Simulation summary

Task: estimate the MACE-MPA-0 (machine-learned potential) result for Li2Ca4PNSe2 (space group I4/mmm).
Answer: formation enthalpy -1.2 eV per atom

Task: estimate the GGA-PBEsol result for VWRhNi (space group Pmmm).
Answer: formation enthalpy -0.2 eV per atom

Q: What does r2SCAN+rVV10 give for Rb2S (space group P42/mnm) (remark: doubtful: it includes the strain energy of another functional's geometry)?
A: The formation enthalpy is -1.1 eV per atom.
As measured, Rb2S (Fm-3m) has a formation enthalpy of -83.2 kcal/mol (298 K).

Q: What does PET-OMAD-S (machine-learned potential) give for TaNb2Ga (space group P4/mmm)?
A: The formation enthalpy is -0.2 eV per atom.

Q: What does GGA-PBEsol give for Mo2RuAl (space group Immm)?
A: The formation enthalpy is -0.3 eV per atom.

Task: estimate the optB86b-vdW result for SrAu2 (space group Fd-3m).
Answer: formation enthalpy -0.6 eV per atom

Task: estimate the r2SCAN+D3(BJ) result for NaBeSb (space group P63/mmc).
Answer: formation enthalpy -0.3 eV per atom

Q: What does r²SCAN give for ZrTa2N (space group P4/nmm)?
A: The formation enthalpy is -0.9 eV per atom.